First-principles data

a Si dangling bond (backed by two Si and one O) with As in place of the Si near the interface of HfO2/SiO2 on Si(001), 0.5 Å into the Si from interface 4, the lower (001) face of Si against SiO2 | DFT-r2SCAN (remark: one site in one model; shallow levels aren't counted) | stable charge across the gap of Si 0.00 e
B occupying a lattice site of Si with additional H near the interface between a film of HfO2 and its Si(001) substrate, 3.1 Å deep in Si, interface 1, top HfO2/Si(001) interface | DFT-r2SCAN (remark: one site in one model; shallow levels aren't counted; the passivant doesn't stay bonded at the defect; its depth differs with its charge) | stable charge across the gap of Si 0.00 e
Si4O5N2 on Si(001), Si dangling bond (backed by three Si, a model of the Pb1 centre) with As in place of the Si near the interface, 1.1 Å into the Si from interface 2 | DFT-HSE06 (remark: one site in one model; shallow levels aren't counted) | stable charge across the gap of Si 0.00 e
B occupying a lattice site of Si with additional H near the interface between a film of SiO2 and its Si(001) substrate, 7.8 angstroms inside the silicon from interface 1 | TASK (remark: one site in one model; shallow levels aren't counted) | stable charge across the gap of Si 0.00 e